Calculated properties

Rb2Cu3Br8 in P-1 by r²SCAN+rVV10 shifted to the HSE06 gap -> real part of the refractive index at 589 nm with the electric field 28° off the b axis 2.15, 589 nm refractive index for polarization 52° off the c-axis 2.45, refractive index for 589 nm light polarised at an angle of 43° to the a-axis 2.83
triclinic Tb2CoS2O14Te2 in P-1, calculated at 300 K by r²SCAN+U -> upper cut-off frequency enclosing 90% of the integrated spectral thermal conductivity κ(ω) 162 cm^-1
Sr2BiGaS5 in Cmc21 by r²SCAN+rVV10 -> Ga a-axis RMS displacement at 298 K 0.090 Å, root-mean-square displacement of gallium atoms along b at 298 K 0.099 Å, rms thermal displacement of Ga atoms parallel to c at 298 K 0.101 Å, S a-axis RMS displacement at 298 K 0.094 Å, root-mean-square displacement of sulfur atoms along b at 298 K 0.107 Å, rms thermal displacement of S atoms parallel to c at 298 K 0.105 Å
tetragonal IrRhVMg in P4mm by r2SCAN meta-GGA -> magnitude of CQ(Ir) 297 MHz, highest Ir NQR frequency 148 MHz
rhombohedral IrBiCa2O6 in R-3 by r2SCAN meta-GGA -> magnitude of CQ(Bi) 6.77 MHz, highest Bi NQR frequency 1.13 MHz, principal EFG component Vzz at the Ir site -30.6 ×10²¹ V/m², η of the EFG at Ir 0.00, magnitude of CQ(Ir) 604 MHz, highest Ir NQR frequency 302 MHz
monoclinic HgTlRbTe2 in P2/c by r²SCAN+rVV10 -> principal EFG component Vzz at the Hg site -56.9 ×10²¹ V/m², η of the EFG at Hg 0.06, magnitude of CQ(Hg) 532 MHz, highest Hg NQR frequency 266 MHz
FeNbMo2Se8 in Pmm2 by r2SCAN meta-GGA -> site-averaged Fe spin moment (incl. induced contributions) 1.01 μ_B
hexagonal WSe2 in P6_3mc, electron carriers by HSE06 + SOC -> max. power factor/τ (T = 300 K) 14 ×10¹⁰ W/(m K² s), max. power factor/τ (T = 600 K) 50 ×10¹⁰ W/(m K² s), max. power factor/τ (T = 900 K) 86 ×10¹⁰ W/(m K² s)